Crystal & System & Functional & Remark & Log10 of the rate constant of the reaction from the adsorbed state in s⁻¹ (250 °C) \\
\hline
amorphous HfO2 with 6.7 F per nm² & reaction Ru(EtCp)2 → Ru(EtCp)* + EtCp* (Ru(EtCp)2 = bis(ethylcyclopentadienyl)ruthenium) at a full inhibitor layer of aniline (bound by aniline → aniline*; 3.3 per nm²), 1.19 nm² cell, gas at 10 Pa & transition-state theory on optB88-vdW//r²SCAN+rVV10 & not checked against measurements; from a constrained structure, not a true saddle; one patch of a glass that a learned potential made; the slab has a lower form; with estimated vibrations & -30.0 \\